Simulation summary

Q: What does r2SCAN give for a carbon–tellurium defect pair (C_As–Te_As) in aluminum arsenide (charge 0, atom: Te with 4 Al at 2.67 to 2.77 Å, part of the defect)?
A: The ground-state Bader charge of Te is -1.41 e.

Q: What does r2SCAN give for a carbon–tellurium defect pair (C_As–Te_As) in gallium(III) arsenide (charge 0, atom: Te with 4 Ga at 2.67 to 2.76 Å, part of the defect)?
A: The ground-state Bader charge of Te is -0.50 e.

Q: What does r2SCAN give for a silver–chlorine defect pair (Ag_Cd–Cl_Te) in cadmium telluride (charge state 0)?
A: The average net Bader charge of 3 tellurium atoms at a distance of 3.5 Å from the defect centre is -0.53 e, the average net Bader charge of 3 cadmium atoms at a distance of 3.7 Å from the defect centre is 0.70 e, the average net Bader charge of 2 tellurium atoms at a distance of 4.8 Å from the defect centre is -0.59 e, the average net Bader charge of 3 cadmium atoms at a distance of 5.8 Å from the defect centre is 0.59 e and the average net Bader charge of 3 tellurium atoms at a distance of 5.9 Å from the defect centre is -0.59 e.